Computed values

formula, case, theory, remark, specific resistance added to the clean boundary's [fΩ m²], specific resistance [fΩ m²], mean electron reflection probability [%], Landauer conductance per area [×10¹⁵ S/m²]
O-decorated Σ7(321)/[-111] STGB in fcc-Ir, "substituting for Ir, 3.62 solute atoms per nm²", PBEsol with spin–orbit coupling + Landauer transport, the same calculation in r2SCAN missed its lab check on pure metals' clean boundaries; may not be converged, 0.092, 0.835, 61.5, 0.7360
Ni impurity at the fcc Rh Σ9 (114)[1-10] symmetric tilt GB, "substituting for Rh, 0.82 solute atoms per nm²", LDA + Landauer transport, the same calculation in r2SCAN missed its lab check on pure metals' clean boundaries; what a magnetic solute adds depends strongly on the functional; the functionals differ on the solute's moment; may not be converged; its magnetic state is unsure, 0, 0.417, 49.6, 1.189
Al at the Σ9 (114)[1-10] symmetric tilt grain boundary in bcc W, "substituting for W, 1.17 solute atoms per nm²", PBEsol with spin–orbit coupling + Landauer transport, the same calculation in r2SCAN missed its lab check on pure metals' clean boundaries; the functionals differ widely on the added resistance; may not be converged, -0.060, 1.54, 55.5, 0.3598